DFT results

Formula, Functional, Remark, Result
P63mc ZnO(10-10) on I41/amd GdVO4(110), r2SCAN+rVV10, -, work of separation (WoS) 0.980 J/m2; minimum distance across the interface d_min 1.98 angstrom; interface dipole potential step ΔV -0.734 eV
tungsten(110) (Pm-3n) grown on boron nitride (110) (F-43m), r2SCAN+rVV10, this method failed a lab check: work of separation, work of separation (WoS) 2.98 J/m2
dicobalt silicide (100) (Pnma) grown on carbon(100) (Fd-3m), r2SCAN+rVV10, this method failed a lab check: work of separation, work of separation (WoS) 4.68 J/m2
lithium fluoride (100) (Fm-3m) grown on Ca4P2O(001) (I4/mmm), r2SCAN+rVV10, -, work of separation (WoS) 0.433 J/m2; minimum distance across the interface d_min 2.55 angstrom; interface dipole potential step ΔV -0.897 eV
tungsten disulfide (0001) (P6_3/mmc) grown on molybdenum diselenide (0001) (P6_3/mmc), r2SCAN+rVV10, -, work of separation (WoS) 0.356 J/m2; minimum distance across the interface d_min 3.67 angstrom; interface dipole potential step ΔV 0.0383 eV
F-43m ZnTe(100) on P21/c NdSe2(100), r2SCAN+rVV10, -, work of separation (WoS) 0.802 J/m2; minimum distance across the interface d_min 2.70 angstrom; interface dipole potential step ΔV 0.0824 eV
lead zirconate (001) (Pbam) grown on barium zinc oxysulfide (010) (Cmcm), r2SCAN+rVV10, -, work of separation (WoS) 0.753 J/m2; minimum distance across the interface d_min 2.73 angstrom; interface dipole potential step ΔV -0.874 eV
CaAg(010) (Cmcm) grown on lithium fluoride (100) (Fm-3m), r2SCAN+rVV10, this method failed a lab check: work of separation, work of separation (WoS) 0.295 J/m2
"titanium(0001) (P6_3/mmc) grown on magnesium telluride (10-10) (P6_3mc), fit 2", r2SCAN+rVV10, this method failed a lab check: work of separation, work of separation (WoS) 1.75 J/m2
magnesium(0001) in contact with magnesium fluoride (101) (rutile structure), r2SCAN+rVV10, this method failed a lab check: a work of adhesion's change between two substrates, interfacial cleavage energy 0.540 J/m2; adhesion energy Wad (capped at twice the metal's surface energy) 0.542 J/m2; angle of contact 101 deg
copper aluminum disulfide (110) (I-42d) grown on cadmium telluride (110) (F-43m), r2SCAN+rVV10, -, work of separation (WoS) 0.315 J/m2; minimum distance across the interface d_min 2.58 angstrom; interface dipole potential step ΔV 0.386 eV
yttrium hexaboride (110) (Pm-3m) grown on germanium dioxide (110) (P4_2/mnm), r2SCAN+rVV10, this method failed a lab check: work of separation, work of separation (WoS) 1.87 J/m2
Ta2Se3(10-1) (P2_1/m) grown on calcium oxide (100) (Fm-3m), r2SCAN+rVV10, this method failed a lab check: work of separation, work of separation (WoS) 0.504 J/m2
iridium(100) (Fm-3m) grown on strontium hafnate (101) (Pnma), r2SCAN+rVV10, this method failed a lab check: work of separation, work of separation (WoS) 1.96 J/m2
P63/mmc MnAs(10-11) on P63/mmc Li3P(0001), r2SCAN+rVV10, this method failed a lab check: work of separation, work of separation (WoS) 1.23 J/m2
"Fm-3m NaCl(100) on P-42m AgIn5Se8(001), fit 2", r2SCAN+rVV10, -, work of separation (WoS) 0.235 J/m2; minimum distance across the interface d_min 2.78 angstrom; interface dipole potential step ΔV -0.312 eV
tantalum diboride (10-11) (P6/mmm) grown on indium niobate (110) (P2/c), r2SCAN+rVV10, this method failed a lab check: work of separation, work of separation (WoS) 1.50 J/m2
"cadmium fluoride (111) (Fm-3m) grown on tantalum pentoxide (110) (C2/c), fit 2", r2SCAN+rVV10, -, work of separation (WoS) 0.932 J/m2; minimum distance across the interface d_min 2.10 angstrom; interface dipole potential step ΔV -0.403 eV
tribarium silicate (110) (I4/mcm) grown on AlGaN2(100) (Pmc2_1) [wurtzite (11-20)], r2SCAN+rVV10, -, work of separation (WoS) 2.00 J/m2; minimum distance across the interface d_min 1.80 angstrom; interface dipole potential step ΔV -2.90 eV
molybdenum trioxide (100) (Pnma) grown on strontium pyrotantalate (010) (Cmcm), r2SCAN+rVV10, -, work of separation (WoS) 0.318 J/m2; minimum distance across the interface d_min 2.73 angstrom; interface dipole potential step ΔV -0.241 eV
potassium hexafluorosilicate (111) (Fm-3m) grown on Ba5Ta4O15(0001) (P-3m1), r2SCAN+rVV10, -, work of separation (WoS) 0.830 J/m2; minimum distance across the interface d_min 2.78 angstrom; interface dipole potential step ΔV 0.954 eV
barium stannate (100) (Pm-3m) grown on aluminum niobate (001) (C2/m), r2SCAN+rVV10, -, work of separation (WoS) 1.27 J/m2; minimum distance across the interface d_min 1.96 angstrom; interface dipole potential step ΔV -0.444 eV
"AuSn4(110) (Ccce) grown on sodium bromide (100) (Fm-3m), fit 2", r2SCAN+rVV10, this method failed a lab check: work of separation, work of separation (WoS) 0.241 J/m2
magnesium fluoride (101) (P4_2/mnm) grown on strontium metaantimonate (11-20) (P-31m), r2SCAN+rVV10, -, work of separation (WoS) 0.986 J/m2; minimum distance across the interface d_min 2.04 angstrom; interface dipole potential step ΔV 0.852 eV